Calculated properties

1. Ge4SnSiN8 in P1, neutral Si antisite on the Ge site (Si(Ge)) (site 3 of 4), 28-atom cell, from the pure elements: r2SCAN+D3(BJ) (remark: doubtful: it includes the strain energy of another functional's geometry) defect formation energy -2.36 eV
2. In3GaP2As2 in Pm, neutral As vacancy (V(As)) (next to 1 Ga and 3 In), 32-atom cell, from the pure elements: PBE (remark: doubtful: it includes the strain energy of another functional's geometry) defect formation energy 1.37 eV
3. 1T-HfSe2 in P-3m1, neutral H interstitial, under +0.8% of biaxial strain in the (0001) plane, 27-atom cell, Hf-rich: PBE+D3(BJ) (remark: doubtful) defect formation energy 0.90 eV
4. Sc3InAl2N6 in C2, neutral Sc antisite on the Al site (Sc(Al)) (site 2 of 2), 36-atom cell, from the pure elements: LDA (remark: doubtful: it includes the strain energy of another functional's geometry) defect formation energy -1.98 eV
5. FeSbO4 in Cmmm, neutral Fe vacancy (V(Fe)), 24-atom cell, from the pure elements: optB88-vdW (remark: doubtful: it includes the strain energy of another functional's geometry) defect formation energy 4.73 eV
6. SiGe in R-3m, neutral Si antisite on the Ge site (Si(Ge)), 64-atom cell, Si-rich: MACE-MPA-0 (machine-learned potential) defect formation energy 0.02 eV
7. Sr2FeH6 in Fm-3m, neutral Fe vacancy (V(Fe)), 36-atom cell, from the pure elements: r2SCAN+rVV10 (remark: doubtful: it includes the strain energy of another functional's geometry) defect formation energy 4.53 eV
8. GaAlAs2 in Cm, neutral As antisite on the Ga site (As(Ga)) (site 3 of 3), 36-atom cell, from the pure elements: MACE-MPA-0 (machine-learned potential) defect formation energy 1.43 eV
9. WMoS2Se2 in P3m1, neutral Mo vacancy (V(Mo)) (next to 3 S and 3 Se), 36-atom cell, from the pure elements: PBE (remark: doubtful: it includes the strain energy of another functional's geometry) defect formation energy 5.32 eV
10. SrGa2Al2 in Imm2, neutral Ga vacancy (V(Ga)) (5-fold site), 25-atom cell, from the pure elements: PBEsol defect formation energy 1.19 eV
11. YCo3B2 in P6/mmm, neutral Y vacancy (V(Y)), 36-atom cell, from the pure elements: AM05 (remark: doubtful: it includes the strain energy of another functional's geometry) defect formation energy 4.66 eV
12. SnSi3O8 in Cmmm, neutral O vacancy (next to 3 Si), 24-atom cell, from the pure elements: r²SCAN (remark: doubtful: it includes the strain energy of another functional's geometry) defect formation energy 6.63 eV
13. HfWO5 in Pmc21, neutral Li interstitial defect (Li(i)), 28-atom cell, from the pure elements: r²SCAN (remark: doubtful: it includes the strain energy of another functional's geometry) defect formation energy -0.88 eV
14. GeSi2C3 in P3m1, neutral Ge vacancy (V(Ge)), 24-atom cell, from the pure elements: r2SCAN+D3(BJ) (remark: doubtful: it includes the strain energy of another functional's geometry) defect formation energy 6.34 eV
15. GeSb2Te4 in R-3m, neutral Ge vacancy (V(Ge)), 28-atom cell, from the pure elements: PBE defect formation energy 0.66 eV
16. SnO2 in Pbca, neutral Sn interstitial (Sn(i)), 48-atom cell, Sn-rich: SevenNet-0+D3(BJ) (machine-learned potential) defect formation energy 3.83 eV
17. GaAl4P5 in Imm2, neutral Ga interstitial, 30-atom cell, from the pure elements: LDA (remark: doubtful: it includes the strain energy of another functional's geometry) defect formation energy 3.07 eV
18. K2PtH6 in Fm-3m, neutral H vacancy, 36-atom cell, from the pure elements: AM05 defect formation energy 1.57 eV
19. ScV4N5 in P4/mmm, neutral N vacancy (3-fold site), 30-atom cell, from the pure elements: LDA (remark: doubtful: it includes the strain energy of another functional's geometry) defect formation energy 4.27 eV
20. NbSiC2 in P63mc, neutral Si-on-Nb antisite, 32-atom cell, from the pure elements: LDA (remark: doubtful) defect formation energy -0.28 eV
21. rock-salt InTe, neutral In antisite on the Te site (In(Te)), 32-atom cell, In-rich: r²SCAN defect formation energy -0.06 eV
22. Tl5RbCl5Br in Pmmm, neutral Cl vacancy (V(Cl)) (site 1 of 3), 24-atom cell, from the pure elements: r²SCAN (remark: doubtful: it includes the strain energy of another functional's geometry) defect formation energy 3.63 eV
23. NbAs2 in I4/mmm, neutral As antisite on the Nb site (As(Nb)), 27-atom cell, Nb-rich: LDA (remark: doubtful: it includes the strain energy of another functional's geometry) defect formation energy 4.11 eV
24. TaS2, neutral S vacancy (V(S)) in a sheet, 36-atom cell, Ta-rich: PBEsol (remark: doubtful) defect formation energy 0.66 eV